Computed values

r²SCAN+SOC gives a Na atom occupying a Si lattice site (NaSi) in fluorite-type CoSi2 (Fm-3m) (1 in 16) a substitution energy of 3.37 eV.